Computed values

formula  symmetry  case  experiment  method  remark  result
Mo2Se3Te  P3m1  neutral F interstitial, 24-atom cell  -  rev-vdW-DF2  doubtful: the moment doesn't fit the electron count, so bands are partly filled on this k-mesh  net spin magnetisation per cell 0.877 μ_B; largest single-site spin moment (m_max) 0.167 μ_B
rutile (TiO2)  -  (101)-oriented surface, 7.4 Å thin film  TiO2 (rutile, P42/mnm): mean surface energy 2.2 J/m² (surface enthalpy)  Buckingham (force field)  -  specific surface energy 1.8 J/m^2